Simulation summary

Within DFT-r2SCAN, orthorhombic Ag2 As1 S4 Tl1 (I222, #23) is found to have a nearest-neighbour bond length d(As–S) of 2.19 Å, a nearest-neighbour bond length d(Ag–S) of 2.49 Å and a nearest-neighbour bond length d(Tl–S) of 3.26 Å.
Within DFT-r2SCAN, hexagonal Al12 Ni7 Y2 (P6̄, #174) is found to have a nearest-neighbour bond length d(Ni–Al) of 2.36 Å, a nearest-neighbour bond length d(Y–Al) of 3.06 Å and a nearest-neighbour bond length d(Y–Ni) of 3.07 Å.
Within r2SCAN+rVV10, triclinic Ir1 Se6 V2 (P1̄, #2) is found to have a nearest-neighbour bond length d(V–Se) of 2.39 Å and a nearest-neighbour bond length d(Ir–Se) of 2.45 Å.
orthorhombic Ga3 Y2 (Fdd2, #43) was studied in DFT-r2SCAN, where its nearest-neighbour spacing d(Ga–Ga) equals 2.66 Å and its nearest-neighbour bond length d(Y–Ga) equals 3.00 Å.
tetragonal As1 B2 Fe5 (I4/mcm, #140) was studied in DFT-r2SCAN, where its nearest-neighbour spacing d(B–B) equals 1.82 Å, its nearest-neighbour bond length d(Fe–B) equals 2.13 Å and its nearest-neighbour bond length d(Fe–As) equals 2.43 Å.
monoclinic Bi1 S4 Y5 (C2/m, #12) was studied in DFT-r2SCAN, where its nearest-neighbour bond length d(Y–S) equals 2.74 Å and its nearest-neighbour bond length d(Y–Bi) equals 3.02 Å.
Within DFT-r2SCAN, tetragonal Al1 Ge1 Ni6 (P4/mmm, #123) is found to have a nearest-neighbour bond length d(Ni–Al) of 2.49 Å, a nearest-neighbour bond length d(Ni–Ge) of 2.49 Å and a nearest-neighbour spacing d(Ni–Ni) of 2.49 Å.
orthorhombic Mn1 P1 W1 (Pnma, #62) was studied in DFT-r2SCAN, where its nearest-neighbour bond length d(Mn–P) equals 2.27 Å and its nearest-neighbour bond length d(W–P) equals 2.45 Å.
CsRb2MoF6 (P21/c) was studied in r2SCAN+U, where its nearest-neighbour bond length d(Mo–F) equals 2.07 Å, its nearest-neighbour bond length d(Rb–F) equals 2.76 Å and its nearest-neighbour bond length d(Cs–F) equals 2.84 Å.
monoclinic La3 Ni2 Si4 (C2/m, #12) was studied in DFT-r2SCAN, where its nearest-neighbour bond length d(Ni–Si) equals 2.28 Å, its nearest-neighbour spacing d(La–La) equals 3.08 Å and its nearest-neighbour bond length d(La–Si) equals 3.11 Å.
hexagonal Laves phase GdOs₂ was studied in DFT-r2SCAN, where its nearest-neighbour spacing d(Os–Os) equals 2.58 Å and its nearest-neighbour bond length d(Gd–Os) equals 3.11 Å.
MgIrPtAl (F-43m) was studied in DFT-r2SCAN, where its nearest-neighbour bond length d(Ir–Al) equals 2.64 Å, its nearest-neighbour bond length d(Mg–Ir) equals 2.64 Å and its nearest-neighbour bond length d(Mg–Pt) equals 2.64 Å.
monoclinic Co1 Fe5 (C2/m, #12) was studied in DFT-r2SCAN, where its nearest-neighbour bond length d(Fe–Co) equals 2.44 Å and its nearest-neighbour spacing d(Fe–Fe) equals 2.46 Å.
Within DFT-r2SCAN, La9In2Sn (P4/mmm) is found to have a nearest-neighbour spacing d(La–La) of 3.56 Å, a nearest-neighbour bond length d(La–Sn) of 3.56 Å and a nearest-neighbour bond length d(La–In) of 3.59 Å.
Within DFT-r2SCAN, orthorhombic La2 Sn1 (Pnma, #62) is found to have a nearest-neighbour bond length d(La–Sn) of 3.34 Å.
Within DFT-r2SCAN, Ti6NiC4 (Cmcm) is found to have a nearest-neighbour bond length d(Ti–C) of 2.07 Å and a nearest-neighbour bond length d(Ti–Ni) of 2.37 Å.
TaCu2Zn3 (P4/mmm) was studied in DFT-r2SCAN, where its nearest-neighbour bond length d(Cu–Zn) equals 2.52 Å and its nearest-neighbour bond length d(Ta–Zn) equals 2.80 Å.
Ba2FeMoO6 (Immm) was studied in r2SCAN+U, where its nearest-neighbour bond length d(Mo–O) equals 1.93 Å, its nearest-neighbour bond length d(Fe–O) equals 2.12 Å and its nearest-neighbour bond length d(Ba–O) equals 2.85 Å.
orthorhombic La2 Pd5 Zn3 (Ibam, #72) was studied in DFT-r2SCAN, where its nearest-neighbour bond length d(Pd–Zn) equals 2.51 Å and its nearest-neighbour bond length d(La–Pd) equals 3.02 Å.
orthorhombic B2 Ca1 Co1 Ru2 (Cmmm, #65) was studied in DFT-r2SCAN, where its nearest-neighbour bond length d(Co–B) equals 2.16 Å, its nearest-neighbour bond length d(Ru–B) equals 2.16 Å and its nearest-neighbour bond length d(Ca–B) equals 2.88 Å.
orthorhombic C₆H₄Cu₂N₂S₂ (Ama2, #40) was studied in r2SCAN+rVV10, where its nearest-neighbour bond length d(C–H) equals 1.08 Å, its nearest-neighbour bond length d(C–N) equals 1.17 Å, its nearest-neighbour spacing d(C–C) equals 1.38 Å, its nearest-neighbour bond length d(C–S) equals 1.64 Å and its nearest-neighbour bond length d(Cu–N) equals 1.87 Å.
Within DFT-r2SCAN, cubic N1 Pd2 Ta4 (Fd3̄m, #227) is found to have a nearest-neighbour bond length d(Ta–N) of 2.20 Å and a nearest-neighbour bond length d(Ta–Pd) of 2.58 Å.
Within r2SCAN+rVV10, orthorhombic As1 Ba2 In1 S5 (Cmc2₁, #36) is found to have a nearest-neighbour bond length d(As–S) of 2.24 Å, a nearest-neighbour bond length d(In–S) of 2.44 Å and a nearest-neighbour bond length d(Ba–S) of 3.11 Å.
Within DFT-r2SCAN, monoclinic B2 F10 Gd1 H1 (P2₁/m, #11) is found to have a nearest-neighbour bond length d(H–F) of 0.96 Å, a nearest-neighbour bond length d(B–F) of 1.36 Å and a nearest-neighbour bond length d(Gd–F) of 2.19 Å.